crystal & system & functional & remark & result \\
\hline
clean Cu(111) surface & reaction Hf(NMe2)4 → C8H23HfN4* + H* (by C-H scission; Hf(NMe2)4 = tetrakis(dimethylamido)hafnium) at a full inhibitor layer of methanethiol (bound by MeSH → CH3S* + ½ H2; 6.1 per nm²), slab cell with a surface area of 1.48 nm² & rev-vdW-DF2//r2SCAN+rVV10 & not checked against measurements; other bonds change too; the inhibitors move aside, over an unknown barrier & E(adsorbed products) − E(separated reactants) 0.35 eV \\
MoO$_{2}$(NH$_{2}$)Br* dissociation to MoO$_{2}$Br* + NH$_{2}$* on β-Mo$_{2}$N(001) (Mo/N termination) & - & RPBE//rev-vdW-DF2 & this method puts whole depositions too far uphill & Δ$_{r}$E for separately adsorbed species 0.73 eV \\